Simulation summary

YNbC₂ (space group P6₃/mmc), no spin | r²SCAN | density 6.34 g/cm³ | cohesive energy 6.94 eV/atom | states at Fermi level 0.309 per eV per atom
CsAuBr₄ (space group P2₁/c) | HSE06 | calculated least direct gap 2.51 eV
RbTlBr3 (space group P21/c) | HSE06 | calculated band gap 1.41 eV
LaCoN₃ (space group C2/m) | HSE06 | calculated least direct gap 1.81 eV
CoS (space group P63mc) | r²SCAN | net magnetic moment 0.00 μB/atom
Ca₂FeNbO₆ (space group P2₁/c) | PBE | density 4.52 g/cm³ | energy above competing phases 15 meV/atom | cohesive energy 5.98 eV/atom
ThRhIrZn (space group P4/nmm) | r²SCAN | density 13.40 g/cm³ | cohesive energy 5.56 eV/atom | states at Fermi level 0.459 per eV per atom
Ba3Ga2GeO8 (space group P21/m), no spin | r²SCAN+U | density 6.25 g/cm³
LiSrSb (space group Pnma) | r²SCAN+rVV10 | density 4.41 g/cm³ | energy above competing phases -93 meV/atom | cohesive energy 3.26 eV/atom
Cs2KMnF6 (space group I4/mmm) | r²SCAN+U | density 4.26 g/cm³ | energy above competing phases -27 meV/atom; vs expt.: density 4.25 g/cm³ (powder, X-ray diffraction)
Cr2Se2BrCl (space group P3m1) | r²SCAN+rVV10 | density 4.72 g/cm³ | energy above competing phases 3 meV/atom | cohesive energy 3.68 eV/atom
MnCrS2 (space group C2/m) | r²SCAN | volume 17.1 Å³/atom